DFT results

Within DD-RSH-CAM, interstitial O in Tm3B5O12 [Pmna] (remark: 4f levels left out) is found to have an E(2+/+) - E_VBM of 1.99 eV, an E_CBM - E(2+/+) of 6.96 eV, an E(+/0) - E_VBM of 2.12 eV, an E_CBM - E(+/0) of 6.82 eV, an E(0/−) - E_VBM of 4.76 eV and an E_CBM - E(0/−) of 4.19 eV.
A random alloy of ZrO1.25S0.75 [P21/c, No. 14] was studied in r2SCAN (remark: The cell didn't keep the structure that is given, since its atoms moved up to 1.4 Å from their sites, so its values are those of a distorted form), where its heat of mixing equals 177.1 meV atom⁻¹, its Ω (regular solution model) equals 1.134 eV per shared site, its crystal density equals 4.75 g/cc and its excess volume relative to Vegard's law equals 6.9 %.
Within r2SCAN+U, TaCrCa2O6(010) surface [P21/c, No. 14] (2 O termination above Ca, from the bulk band edges) is found to have an E_vac − E_CBM of 3.03 eV.
A vacant oxygen site in ZnMg2O3 [Cmc21, No. 36] (4a position with (x, y, z) = (0, 0.33, 0.89)) was studied in r2SCAN with HSE06 band edges (remark: further charges may be stable), where its no. of unpaired electrons for defect charge +2 equals 0.00, its no. of unpaired electrons for defect charge +1 equals 1 and its no. of unpaired electrons for defect charge 0 equals 0.00.
A random alloy of Cr2.25Nb0.75B4 [Immm, No. 71] was studied in r2SCAN, where its mean abs. μ_spin in Cr spheres equals 1.46 μ_B.
Within r2SCAN, the (10-1) surface of SrSeO3 [P21/m] (ending in Se over 2 O) is found to have a γ_surf of 0.41 J/m2.
Within HSE06, C6H4Cl2CuN2S(010) surface [P21/m, No. 11] (H termination above C, from the bulk band edges) is found to have an E_vac − E_CBM of 3.41 eV.
Within r2SCAN, TlMg2Li(111) surface [Fm-3m, No. 225] (Li termination above Mg and, on the other side, Mg termination above Tl) is found to have a surface energy γ̄ (mean of top and bottom surfaces) of 0.60 J/m2 and an average isotropic surface stress (positive = tensile) of 0.7 N/m.
Within r2SCAN, a pair made of silicon replacing hafnium and calcium replacing hafnium in m-HfO2 (remark: the host may rearrange around Ca_Hf–Si_Hf(0); the host may rearrange around Ca_Hf(0)) is found to have a pairing energy (energy released on pairing) for (Ca_Hf–Si_Hf)^{0} from Ca_Hf^{0} + Si_Hf^{0} of 1.40 eV.
Within HSE06, Cr4GaAgS8(110) surface [F-43m, No. 216] (S (out of CrS) termination above Cr (out of CrS), S, AgGaCr2S4, S and CrS, from the bulk band edges) is found to have an ionization potential (IP) of 6.25 eV.
Within r2SCAN+rVV10 with HSE06 band edges, sulfur replacing selenium in GaSe [P-6m2, No. 187] (at (0, 0, 0.35), Wyckoff 2g, synthesis conditions most conducive to this defect) is found to have an E_form at the VBM (q = 0) of 0.05 eV.
Magnesium replacing scandium in Sc2Se3O9 [P63/m, No. 176] was studied in r2SCAN with HSE06 band edges (remark: further charges may be stable), where its no. of unpaired electrons for defect charge 0 equals 1 and its no. of unpaired electrons for defect charge -1 equals 0.00.
Within r2SCAN, double perovskite MgBa2TeO6(100) surface (half a layer of Ba termination above O, from the bulk band edges) is found to have an E_vac − E_CBM of 1.29 eV.
Fe5B2(010) surface [Cmmm, No. 65] (Fe termination above B) was studied in r2SCAN, where its WF equals 4.29 eV.
A neutral vacant oxygen site in Lu2CaO4 [Pnma, No. 62] (O-rich growth conditions, 4c site at fractional coordinates (0.37, 0.25, 0.52)) was studied in r2SCAN, where its unrelaxed E_form equals 7.10 eV and its ΔM_net equals 0.0 μ_B.
A vacant germanium site in chalcopyrite BeGeP2 was studied in r2SCAN with HSE06 band edges (remark: further charges may be stable), where its emission FWHM at room temperature for electron capture in charge state +1 equals 0.36 eV.